{"compound": "triclinic Ca₃B₆O₁₁(OH)₂", "space_group": "P-1, #2", "method": "r2SCAN meta-GGA", "electron occupation of the 1s subshell per hydrogen atom": 0.4, "normalized first moment of the occupied H 1s projected density of states about the VBM [eV]": -6.51, "electron occupation of the 2p subshell per boron atom": 1.1, "normalized first moment of the occupied B 2p projected density of states about the VBM [eV]": -5.19, "electron occupation of the 2p subshell per oxygen atom": 5.0, "normalized first moment of the occupied O 2p projected density of states about the VBM [eV]": -2.99}